Relaxed structures from a DFT study of F on O's site next to interstitial H in HfZrO4 (Pc)

They can include metastable forms and reference structures, such as a clean host or a free molecule. Learned potentials proposed many of the starting structures, and made any amorphous part.

A periodic cell (FHHf24O95Zr24, charge -2), relaxed in HSE06:
145
Lattice="-5.2731 -10.1022 5.0861 -5.25 5.0511 -10.1482 5.2808 -5.0511 -10.1641" pbc="T T T"
Zr -0.14 -1.191 -17.788
O -1.394 -4.896 -16.523
O -1.393 0.186 -16.541
O -0.732 -2.227 -16.04
Hf 0.243 -3.871 -15.284
Hf -2.426 -6.228 -15.235
Hf -2.379 -1.145 -15.217
O -3.808 -5.237 -13.965
O -1.171 -4.845 -13.994
O -3.806 -0.218 -13.954
O -1.203 0.205 -14
O 0.957 -2.66 -13.83
O -4.562 -7.918 -13.461
O -1.911 -7.222 -13.442
O -4.53 -2.88 -13.404
O -1.801 -2.209 -13.351
Zr -2.791 -8.896 -12.703
Zr -5.397 -6.242 -12.668
Zr -0.136 -6.208 -12.703
Zr -2.755 -3.873 -12.697
Zr -2.729 1.149 -12.709
Zr 0.024 -1.433 -12.476
Zr 2.191 -3.71 -12.399
O 3.879 -4.872 -11.469
O -4.051 -10.289 -11.409
O -1.448 -9.931 -11.423
O 1.255 -5.344 -11.37
O -4.025 -5.22 -11.409
O -1.413 -4.901 -11.429
O -4.038 -0.177 -11.427
O -1.413 0.172 -11.407
O -3.349 -7.895 -10.924
O -0.71 -7.273 -10.884
O -3.296 -2.859 -10.872
O -5.945 -2.184 -10.862
O -3.331 2.194 -10.89
O -5.931 -7.223 -10.821
O -0.643 -2.087 -10.584
Hf -2.518 -11.276 -10.217
Hf -2.444 -6.238 -10.15
Hf 2.831 -6.214 -10.19
O 2.142 -3.186 -10.2
Hf -5.078 1.186 -10.176
Hf -5.087 -8.936 -10.103
Hf 0.18 -8.933 -10.124
Hf -5.059 -3.872 -10.148
Hf 0.203 -3.882 -10.128
Hf -2.456 -1.154 -10.137
O -3.726 -10.209 -8.881
O -1.146 -10.07 -8.895
O 1.392 -5.351 -8.85
O -3.818 -5.231 -8.878
O -6.43 -4.861 -8.884
O -1.233 -4.893 -8.883
O 4.078 -4.892 -8.923
O -3.844 -0.182 -8.897
O -6.438 0.18 -8.895
O -1.211 0.203 -8.881
F -1.772 -12.49 -8.559
O -1.894 -7.282 -8.377
O 3.348 -7.238 -8.382
O -4.554 2.193 -8.409
O 0.685 -7.98 -8.294
O -4.539 -7.893 -8.341
O -7.179 -7.216 -8.323
O -4.557 -2.877 -8.337
O -7.174 -2.182 -8.35
O -1.987 -2.137 -8.275
O 0.61 -2.963 -8.151
Zr 2.451 -3.862 -7.7
Zr -2.77 1.179 -7.664
Zr -0.055 -11.26 -7.579
Zr -2.775 -8.911 -7.567
Zr 2.512 -8.885 -7.606
Zr -5.404 -6.223 -7.615
Zr -0.14 -6.227 -7.61
Zr -8.03 -3.868 -7.616
Zr -2.774 -3.859 -7.591
Zr -5.41 -1.182 -7.62
Zr -0.181 -1.2 -7.599
H -3.139 -11.942 -6.896
O -1.382 -9.922 -6.352
O -1.419 0.186 -6.36
O 1.239 -10.279 -6.331
O -4.077 -10.167 -6.271
O 1.249 -5.252 -6.327
O -9.298 -5.234 -6.342
O -4.04 -5.219 -6.327
O -6.672 -4.851 -6.333
O -1.399 -4.881 -6.34
O -4.025 -0.193 -6.345
O -3.346 2.228 -5.989
O -0.74 -12.316 -5.864
O -3.352 -7.865 -5.784
O 1.937 -7.916 -5.767
O -5.979 -7.223 -5.809
O -0.713 -7.245 -5.785
O -3.342 -2.86 -5.761
O 1.951 -2.877 -5.781
O -8.636 -2.836 -5.821
O -5.98 -2.197 -5.799
O -0.73 -2.197 -5.774
Hf 0.156 -14.001 -5.122
Hf -2.477 -11.329 -5.064
Hf -5.124 -8.897 -5.051
Hf 0.184 -8.914 -5.068
Hf -7.719 -6.224 -5.084
Hf -2.442 -6.214 -5.054
Hf -5.074 -3.864 -5.059
Hf 0.21 -3.865 -5.092
Hf -2.444 -1.145 -5.028
O -1.073 0.051 -3.906
O -3.855 -10.318 -3.787
O -1.204 -9.939 -3.833
O -9.096 -5.221 -3.81
O -3.826 -5.229 -3.788
O -6.463 -4.862 -3.801
O -1.183 -4.872 -3.811
O -3.866 -0.141 -3.767
O -4.553 -7.921 -3.251
O -7.174 -7.234 -3.316
O -1.918 -7.247 -3.261
O 0.72 -2.883 -3.288
O -4.573 -2.868 -3.247
O -1.952 -2.193 -3.241
O -1.922 -12.213 -3.135
Zr -0.152 -1.183 -2.562
Zr -2.793 -8.947 -2.539
Zr -5.434 -6.239 -2.521
Zr -0.15 -6.232 -2.544
Zr -2.8 -3.858 -2.509
O -4.052 -10.294 -1.253
O -1.404 -9.906 -1.262
O -1.427 -4.888 -1.274
O -4.078 -5.241 -1.236
O -6.008 -7.256 -0.757
O -0.738 -2.208 -0.751
O -3.337 -7.91 -0.735
O -3.35 -2.901 -0.677
Hf -2.443 -11.295 0.001
Hf -5.096 -8.935 -0.005
Hf -2.454 -6.235 0.001
O -3.777 -10.26 1.268
O -3.789 -5.231 1.295
O -4.559 -7.904 1.794

A periodic cell (FHHf24O95Zr24, charge -1, net moment 1 μB), relaxed in HSE06:
145
Lattice="-5.2731 -10.1022 5.0861 -5.25 5.0511 -10.1482 5.2808 -5.0511 -10.1641" pbc="T T T"
Zr -0.132 -1.152 -17.774
O -1.428 -4.893 -16.474
O -1.397 0.161 -16.51
O -0.706 -2.215 -15.981
Hf -2.493 -6.256 -15.207
Hf 0.18 -3.888 -15.225
Hf -2.435 -1.182 -15.225
F -4.485 -7.514 -14.04
O -3.742 -5.115 -13.969
O -1.155 -4.912 -13.954
O -3.806 -0.175 -13.959
O -1.178 0.192 -13.987
O -1.981 -7.246 -13.37
O 0.709 -2.874 -13.43
O -4.544 -2.845 -13.394
O -1.899 -2.184 -13.437
Zr -0.136 -6.241 -12.679
Zr -2.76 -3.866 -12.664
Zr 2.479 -3.851 -12.708
Zr -0.137 -1.164 -12.704
Zr -2.764 1.189 -12.68
Zr -2.792 -8.902 -12.551
Zr -5.458 -6.327 -12.512
H -4.805 -8.427 -12.175
O 3.86 -4.896 -11.467
O -3.963 -10.428 -11.379
O -1.383 -9.912 -11.42
O 1.244 -5.243 -11.425
O -1.361 -4.849 -11.403
O -4.028 -0.166 -11.408
O -1.393 0.187 -11.424
O -3.951 -5.243 -11.338
O -0.685 -7.229 -10.863
O 1.904 -2.861 -10.902
O -3.343 -2.834 -10.864
O -5.953 -2.167 -10.852
O -0.711 -2.183 -10.876
O -3.334 2.196 -10.853
O -3.195 -8 -10.636
O -5.971 -7.157 -10.649
Hf -2.441 -11.304 -10.154
Hf -5.038 -8.926 -10.202
Hf 2.818 -6.241 -10.165
Hf 0.192 -3.871 -10.161
Hf 0.195 -8.925 -10.15
Hf -2.415 -6.197 -10.105
Hf -5.062 -3.882 -10.14
Hf -2.44 -1.167 -10.143
Hf -5.071 1.186 -10.139
O -3.832 -10.297 -8.879
O -1.189 -9.927 -8.895
O 1.45 -5.237 -8.898
O -1.18 -4.872 -8.871
O 4.104 -4.866 -8.943
O -3.821 -0.162 -8.874
O -6.443 0.192 -8.861
O -1.187 0.186 -8.89
O -3.819 -5.226 -8.84
O -6.451 -4.861 -8.848
O -1.927 -12.293 -8.379
O 0.713 -7.92 -8.353
O 3.348 -7.226 -8.362
O -7.178 -2.178 -8.357
O -4.54 2.231 -8.357
O -4.579 -7.943 -8.287
O -7.238 -7.191 -8.262
O -1.915 -7.205 -8.267
O -4.554 -2.864 -8.322
O 0.702 -2.88 -8.346
O -1.925 -2.176 -8.337
Zr -0.15 -11.287 -7.627
Zr -2.795 -8.918 -7.621
Zr 2.485 -8.91 -7.597
Zr -0.144 -6.25 -7.585
Zr -5.421 -6.248 -7.59
Zr -8.031 -3.868 -7.636
Zr -2.787 -3.863 -7.584
Zr 2.48 -3.88 -7.631
Zr -5.43 -1.191 -7.59
Zr -0.145 -1.187 -7.62
Zr -2.785 1.191 -7.599
O -9.309 -5.278 -6.356
O -1.409 0.172 -6.356
O -4.035 -10.288 -6.335
O 1.2 -10.3 -6.327
O -1.409 -9.922 -6.342
O -4.047 -5.238 -6.315
O 1.223 -5.232 -6.336
O -6.685 -4.867 -6.315
O -1.407 -4.864 -6.324
O -4.058 -0.192 -6.335
O -0.783 -12.359 -5.937
O -8.615 -2.868 -5.927
O -3.342 -7.917 -5.782
O 1.905 -7.896 -5.823
O -5.987 -7.232 -5.751
O -0.701 -7.238 -5.763
O -3.355 -2.858 -5.786
O 1.933 -2.851 -5.816
O -6 -2.2 -5.767
O -0.71 -2.192 -5.798
O -3.331 2.134 -5.768
Hf 0.144 -14.035 -5.235
Hf -2.433 -11.285 -5.075
Hf -5.073 -8.926 -5.068
Hf -2.442 -6.239 -5.063
Hf -5.101 -3.884 -5.06
Hf 0.187 -3.88 -5.08
Hf -2.457 -1.17 -5.081
Hf 0.18 -8.946 -5.026
Hf -7.719 -6.207 -5.04
O -3.831 -10.303 -3.809
O -1.211 -9.947 -3.801
O -3.82 -5.234 -3.797
O -9.118 -5.06 -3.795
O -6.45 -4.888 -3.794
O -1.192 -4.87 -3.801
O -3.822 -0.184 -3.804
O -1.199 0.172 -3.833
O -1.919 -12.372 -3.334
O -4.558 -7.934 -3.262
O -1.93 -7.232 -3.251
O -4.578 -2.88 -3.253
O 0.701 -2.881 -3.283
O -1.939 -2.189 -3.28
O -7.216 -7.211 -3.239
Zr -0.171 -1.211 -2.575
Zr -2.762 -8.946 -2.536
Zr -5.41 -6.24 -2.538
Zr -0.151 -6.232 -2.52
Zr -2.79 -3.878 -2.531
O -4.042 -10.282 -1.269
O -4.05 -5.235 -1.255
O -1.419 -4.857 -1.252
O -1.401 -9.85 -1.194
O -3.352 -7.903 -0.728
O -5.992 -7.248 -0.742
O -3.352 -2.863 -0.724
O -0.725 -2.196 -0.742
Hf -2.475 -11.259 0.036
Hf -5.091 -8.919 -0.01
Hf -2.451 -6.231 0.005
O -3.862 -10.277 1.264
O -3.823 -5.217 1.277
O -4.57 -7.914 1.766

A periodic cell (FHHf24O95Zr24, charge +2), relaxed in HSE06:
145
Lattice="-5.2731 -10.1022 5.0861 -5.25 5.0511 -10.1482 5.2808 -5.0511 -10.1641" pbc="T T T"
Zr -0.128 -1.192 -17.744
O -1.355 -4.814 -16.489
O -1.391 0.193 -16.496
O -0.69 -2.171 -15.95
Hf -2.392 -6.077 -15.186
Hf 0.218 -3.856 -15.232
Hf -2.439 -1.17 -15.226
O -1.195 -4.854 -13.953
O -3.818 -0.181 -13.963
O -1.185 0.183 -13.966
O -3.845 -5.237 -13.919
F -4.589 -7.897 -13.403
O -1.964 -7.239 -13.431
O -4.556 -2.87 -13.414
O 0.73 -2.858 -13.431
O -1.917 -2.173 -13.419
Zr -0.151 -6.245 -12.672
Zr 2.47 -3.871 -12.699
Zr -0.143 -1.176 -12.688
Zr -2.776 1.179 -12.691
Zr -2.683 -8.951 -12.617
Zr -5.471 -6.104 -12.627
Zr -2.784 -3.829 -12.647
O -4.018 -10.271 -11.423
O -1.385 -9.935 -11.396
O -4.055 -5.202 -11.381
O 1.216 -5.238 -11.419
O -1.417 -4.877 -11.408
O 3.844 -4.885 -11.421
O -4.029 -0.175 -11.411
O -1.39 0.197 -11.415
O -3.364 -7.888 -10.915
O -0.73 -7.271 -10.897
O -5.98 -7.243 -10.897
O 1.944 -2.865 -10.88
O -3.346 -2.839 -10.861
O -5.979 -2.187 -10.865
O -0.71 -2.193 -10.888
O -3.35 2.205 -10.887
Hf -2.44 -11.296 -10.123
Hf -5.079 -8.924 -10.142
Hf 0.195 -8.929 -10.137
Hf 2.797 -6.254 -10.146
Hf -2.454 -6.224 -10.136
Hf 0.185 -3.869 -10.148
Hf -5.07 -3.839 -10.111
Hf -2.437 -1.157 -10.142
Hf -5.079 1.176 -10.144
O -3.82 -10.268 -8.887
O -1.187 -9.928 -8.878
O -3.82 -5.219 -8.866
O 1.448 -5.227 -8.888
O -6.466 -4.878 -8.882
O -1.184 -4.874 -8.883
O 4.086 -4.873 -8.888
O -3.826 -0.167 -8.879
O -6.458 0.174 -8.868
O -1.191 0.189 -8.883
O -4.548 -7.907 -8.351
O -1.916 -7.241 -8.355
O 0.726 -2.861 -8.357
O -4.538 2.212 -8.358
O -1.906 -12.29 -8.332
O 0.721 -7.921 -8.345
O -7.187 -7.23 -8.344
O 3.348 -7.229 -8.345
O -4.557 -2.862 -8.32
O -7.187 -2.195 -8.328
O -1.92 -2.179 -8.349
Zr -8.033 -3.929 -7.725
Zr -0.141 -11.287 -7.614
Zr -2.773 -8.921 -7.599
Zr 2.486 -8.911 -7.621
Zr -5.408 -6.247 -7.592
Zr -0.153 -6.234 -7.609
Zr -2.775 -3.862 -7.598
Zr 2.476 -3.862 -7.613
Zr -5.415 -1.179 -7.588
Zr -0.151 -1.186 -7.611
Zr -2.777 1.181 -7.609
O -9.325 -5.213 -6.367
O -4.031 -10.288 -6.34
O 1.268 -10.325 -6.318
O -1.386 -9.945 -6.331
O -4.055 -5.227 -6.325
O 1.224 -5.24 -6.344
O -1.414 -4.876 -6.335
O -6.726 -4.819 -6.305
O -4.032 -0.178 -6.334
O -1.407 0.189 -6.334
O -0.648 -12.318 -5.779
O -3.355 -7.908 -5.804
O 1.922 -7.926 -5.794
O -0.723 -7.254 -5.803
O -5.987 -7.225 -5.787
O 1.905 -2.865 -5.819
O -3.359 -2.848 -5.794
O -6.017 -2.17 -5.758
O -0.724 -2.197 -5.805
O -3.349 2.198 -5.799
O -8.556 -2.902 -5.659
H -7.836 -3.464 -5.338
Hf 0.071 -14.088 -5.147
Hf -2.447 -11.287 -5.064
Hf -5.081 -8.932 -5.077
Hf 0.184 -8.915 -5.074
Hf -2.457 -6.23 -5.065
Hf -5.061 -3.858 -5.057
Hf 0.168 -3.886 -5.08
Hf -2.453 -1.171 -5.07
Hf -7.722 -6.252 -5.045
O -3.829 -10.281 -3.817
O -1.223 -9.885 -3.799
O -3.829 -5.225 -3.8
O -9.083 -5.117 -3.819
O -6.447 -4.862 -3.786
O -1.201 -4.871 -3.806
O -3.844 -0.177 -3.805
O -1.204 0.174 -3.801
O -1.883 -12.283 -3.269
O -4.568 -7.921 -3.268
O -1.942 -7.216 -3.254
O 0.704 -2.879 -3.284
O -1.939 -2.186 -3.266
O -7.202 -7.211 -3.249
O -4.569 -2.867 -3.25
Zr -0.172 -1.223 -2.552
Zr -2.818 -8.897 -2.532
Zr -5.405 -6.242 -2.521
Zr -0.16 -6.227 -2.529
Zr -2.788 -3.876 -2.525
O -4.055 -10.28 -1.27
O -1.424 -9.914 -1.261
O -1.414 -4.862 -1.252
O -4.045 -5.238 -1.247
O -3.362 -7.918 -0.696
O -5.986 -7.245 -0.706
O -3.363 -2.866 -0.71
O -0.727 -2.186 -0.721
Hf -2.469 -11.314 -0.007
Hf -5.11 -8.936 0.006
Hf -2.458 -6.227 0.011
O -3.851 -10.312 1.234
O -3.842 -5.238 1.288
O -4.553 -7.948 1.861

A periodic cell (FHHf24O95Zr24, charge +1, net moment 1 μB), relaxed in HSE06:
145
Lattice="-5.2731 -10.1022 5.0861 -5.25 5.0511 -10.1482 5.2808 -5.0511 -10.1641" pbc="T T T"
Zr -0.127 -1.185 -17.753
O -1.395 -4.875 -16.489
O -1.423 0.151 -16.479
O -0.699 -2.206 -15.967
Hf -2.445 -6.237 -15.23
Hf 0.192 -3.885 -15.226
Hf -2.442 -1.191 -15.211
O -1.193 -4.892 -13.96
O -3.808 -0.18 -13.958
O -1.17 0.174 -13.962
O -3.837 -5.233 -13.939
F -4.493 -7.749 -13.606
O -1.939 -7.265 -13.431
O -4.542 -2.866 -13.421
O 0.723 -2.874 -13.429
O -1.904 -2.19 -13.422
Zr -0.144 -6.244 -12.686
Zr -2.771 -3.862 -12.676
Zr 2.48 -3.873 -12.702
Zr -0.133 -1.186 -12.687
Zr -2.763 1.18 -12.682
Zr -2.667 -8.969 -12.633
Zr -5.47 -6.088 -12.626
H -5.322 -8.773 -12.246
O -3.981 -10.344 -11.388
O -1.372 -9.935 -11.398
O -4.042 -5.208 -11.389
O 1.229 -5.239 -11.421
O -1.407 -4.881 -11.41
O 3.874 -4.874 -11.436
O -4.025 -0.177 -11.411
O -1.389 0.181 -11.415
O -3.353 -7.898 -10.938
O -0.722 -7.269 -10.894
O -5.967 -7.21 -10.857
O 1.933 -2.865 -10.883
O -3.334 -2.846 -10.872
O -5.967 -2.185 -10.868
O -0.703 -2.197 -10.882
O -3.332 2.197 -10.876
Hf 2.825 -6.238 -10.154
Hf 0.193 -3.875 -10.152
Hf -2.434 -11.312 -10.126
Hf -5.062 -8.933 -10.144
Hf 0.207 -8.924 -10.133
Hf -2.442 -6.23 -10.14
Hf -5.062 -3.84 -10.108
Hf -2.436 -1.17 -10.143
Hf -5.066 1.182 -10.147
O -3.81 -10.272 -8.877
O -1.172 -9.937 -8.877
O -3.804 -5.218 -8.87
O 1.462 -5.225 -8.89
O -6.444 -4.874 -8.872
O -1.173 -4.881 -8.885
O 4.112 -4.844 -8.9
O -3.815 -0.165 -8.878
O -6.443 0.189 -8.872
O -1.183 0.185 -8.884
O -4.533 -7.906 -8.364
O -1.907 -7.247 -8.363
O 3.358 -7.221 -8.357
O 0.736 -2.862 -8.356
O -4.533 2.219 -8.357
O -1.916 -12.294 -8.333
O 0.729 -7.915 -8.349
O -7.181 -7.235 -8.337
O -4.54 -2.858 -8.33
O -7.174 -2.185 -8.349
O -1.907 -2.183 -8.348
Zr -0.135 -11.293 -7.602
Zr -2.768 -8.922 -7.599
Zr 2.498 -8.914 -7.612
Zr -5.406 -6.239 -7.598
Zr -0.142 -6.236 -7.609
Zr -8.03 -3.864 -7.604
Zr -2.768 -3.863 -7.596
Zr 2.477 -3.86 -7.614
Zr -5.413 -1.175 -7.597
Zr -0.144 -1.18 -7.609
Zr -2.773 1.187 -7.6
O -4.031 -10.292 -6.334
O 1.231 -10.285 -6.333
O -1.401 -9.932 -6.324
O -9.302 -5.265 -6.346
O -4.04 -5.234 -6.328
O 1.22 -5.231 -6.344
O -6.676 -4.87 -6.316
O -1.407 -4.874 -6.337
O -4.042 -0.185 -6.334
O -1.404 0.177 -6.341
O -0.716 -12.312 -5.806
O -3.351 -7.908 -5.804
O 1.915 -7.911 -5.807
O -0.72 -7.25 -5.81
O -5.984 -7.246 -5.791
O -8.632 -2.863 -5.815
O -3.35 -2.859 -5.794
O 1.921 -2.854 -5.813
O -5.993 -2.198 -5.794
O -0.714 -2.198 -5.805
O -3.34 2.166 -5.778
Hf 0.159 -14.04 -5.19
Hf -2.447 -11.291 -5.068
Hf -5.082 -8.936 -5.078
Hf 0.188 -8.917 -5.079
Hf -2.45 -6.228 -5.07
Hf -5.079 -3.873 -5.066
Hf 0.181 -3.88 -5.079
Hf -2.452 -1.177 -5.075
Hf -7.709 -6.231 -5.05
O -3.827 -10.287 -3.804
O -1.22 -9.882 -3.796
O -3.818 -5.231 -3.798
O -9.082 -5.109 -3.796
O -6.43 -4.888 -3.781
O -1.189 -4.872 -3.809
O -3.835 -0.188 -3.804
O -1.199 0.17 -3.813
O -1.865 -12.281 -3.252
O -4.562 -7.925 -3.276
O -1.93 -7.22 -3.261
O -4.565 -2.873 -3.26
O 0.717 -2.875 -3.284
O -1.927 -2.188 -3.273
O -7.197 -7.214 -3.243
Zr -0.159 -1.213 -2.559
Zr -2.814 -8.893 -2.534
Zr -5.393 -6.25 -2.515
Zr -0.151 -6.23 -2.53
Zr -2.785 -3.871 -2.529
O -4.045 -10.28 -1.254
O -1.418 -9.899 -1.258
O -1.408 -4.861 -1.258
O -4.039 -5.229 -1.247
O -3.362 -7.896 -0.728
O -5.985 -7.255 -0.715
O -3.353 -2.853 -0.717
O -0.719 -2.19 -0.732
Hf -2.467 -11.285 0.025
Hf -5.09 -8.932 0.017
Hf -2.45 -6.222 0.007
O -3.832 -10.279 1.273
O -3.82 -5.228 1.285
O -4.566 -7.929 1.818

A periodic cell (FHHf24O95Zr24), relaxed in HSE06:
145
Lattice="-5.2731 -10.1022 5.0861 -5.25 5.0511 -10.1482 5.2808 -5.0511 -10.1641" pbc="T T T"
Zr -0.119 -1.211 -17.73
O -1.36 -4.811 -16.487
O -1.372 0.208 -16.484
O -0.703 -2.174 -15.938
Hf -2.4 -6.071 -15.19
Hf 0.215 -3.86 -15.238
Hf -2.453 -1.158 -15.228
O -3.802 -5.172 -13.984
O -1.172 -4.863 -13.955
O -1.187 0.168 -13.954
O -3.829 -0.194 -13.944
O 0.724 -2.861 -13.45
O -1.943 -7.23 -13.435
O -4.573 -2.877 -13.406
O -1.928 -2.186 -13.417
F -4.504 -7.878 -13.32
Zr -0.138 -6.237 -12.676
Zr -2.802 -3.867 -12.66
Zr 2.479 -3.86 -12.71
Zr -0.155 -1.197 -12.68
Zr -2.787 1.199 -12.694
Zr -2.666 -8.933 -12.614
Zr -5.683 -6.194 -12.551
O -4 -10.286 -11.425
O -1.364 -9.934 -11.412
O -4.03 -5.241 -11.4
O 1.217 -5.233 -11.418
O -1.397 -4.862 -11.408
O 3.813 -4.857 -11.382
O -4.03 -0.167 -11.401
O -1.4 0.198 -11.412
O 1.9 -2.83 -10.957
O -3.324 -7.931 -10.855
O -0.732 -7.261 -10.911
O -3.343 -2.839 -10.871
O -0.708 -2.183 -10.866
O -3.361 2.222 -10.878
O -5.944 -7.263 -10.788
O -5.934 -2.124 -10.799
Hf -2.443 -11.285 -10.158
Hf 0.202 -8.915 -10.161
Hf -2.464 -6.213 -10.154
Hf -5.093 1.173 -10.152
Hf -5.062 -8.961 -10.117
Hf 2.794 -6.235 -10.102
Hf -5.043 -3.859 -10.121
Hf 0.208 -3.876 -10.14
Hf -2.446 -1.159 -10.148
O -3.818 -10.281 -8.893
O -1.201 -9.903 -8.91
O -3.822 -5.223 -8.867
O 1.458 -5.179 -8.878
O 4.141 -5.01 -8.882
O -6.471 -4.875 -8.855
O -1.181 -4.856 -8.876
O -3.83 -0.174 -8.878
O -6.457 0.174 -8.861
O -1.206 0.201 -8.883
O -1.91 -12.292 -8.398
O 0.716 -7.902 -8.364
O -4.535 2.207 -8.37
O -4.554 -7.924 -8.319
O 3.343 -7.266 -8.33
O -7.196 -7.231 -8.315
O -1.918 -7.215 -8.347
O -4.547 -2.867 -8.295
O 0.765 -2.825 -8.342
O -7.202 -2.192 -8.305
O -1.915 -2.179 -8.342
Zr -0.136 -11.267 -7.678
Zr -8.056 -3.947 -7.721
Zr -2.773 -8.901 -7.62
Zr 2.476 -8.919 -7.621
Zr -5.443 -6.258 -7.593
Zr -0.132 -6.212 -7.603
Zr -2.779 -3.873 -7.588
Zr -5.423 -1.192 -7.595
Zr -0.162 -1.168 -7.619
Zr -2.783 1.176 -7.616
Zr 2.502 -3.678 -7.508
O -4.033 -10.274 -6.37
O 1.258 -10.322 -6.35
O -1.383 -9.925 -6.361
O -9.375 -5.157 -6.339
O -4.07 -5.226 -6.329
O 1.221 -5.233 -6.326
O -1.422 -4.883 -6.319
O -6.753 -4.818 -6.291
O -4.038 -0.184 -6.336
O -1.423 0.189 -6.33
O -0.654 -12.31 -5.972
O -3.351 -7.914 -5.803
O 1.908 -7.916 -5.803
O -0.713 -7.253 -5.796
O -5.991 -7.218 -5.767
O -3.348 -2.855 -5.782
O -6.01 -2.176 -5.763
O -0.715 -2.198 -5.807
O -3.362 2.202 -5.82
O 1.892 -2.922 -5.665
O -8.592 -2.873 -5.637
H -7.902 -3.464 -5.306
Hf -0.017 -13.99 -5.061
Hf -2.425 -11.29 -5.136
Hf -5.079 -8.936 -5.089
Hf 0.188 -8.931 -5.062
Hf -5.065 -3.864 -5.062
Hf -2.445 -1.178 -5.066
Hf -2.446 -6.261 -5.04
Hf -7.744 -6.234 -5.03
Hf 0.151 -3.899 -5.046
O -3.86 -10.338 -3.861
O -1.275 -9.933 -3.824
O -3.822 -5.229 -3.802
O -9.054 -5.082 -3.81
O -6.428 -4.867 -3.785
O -1.212 -4.891 -3.782
O -3.834 -0.173 -3.808
O -1.205 0.179 -3.785
O -1.605 -12.614 -3.696
O -4.559 -7.949 -3.281
O -4.565 -2.867 -3.255
O -1.94 -2.183 -3.272
O -1.933 -7.255 -3.241
O -7.208 -7.207 -3.242
O 0.662 -2.897 -3.224
Zr -2.806 -9.01 -2.527
Zr -5.383 -6.262 -2.538
Zr -0.17 -6.25 -2.504
Zr -2.785 -3.871 -2.522
Zr -0.166 -1.204 -2.518
O -4.099 -10.238 -1.259
O -4.045 -5.232 -1.261
O -1.325 -9.724 -1.171
O -1.426 -4.854 -1.245
O -3.365 -7.906 -0.703
O -5.991 -7.241 -0.73
O -3.366 -2.851 -0.717
O -0.743 -2.193 -0.723
Hf -2.458 -11.276 -0.1
Hf -5.114 -8.914 0.017
Hf -2.453 -6.248 0.01
O -3.866 -10.315 1.232
O -3.841 -5.218 1.26
O -4.535 -7.921 1.807
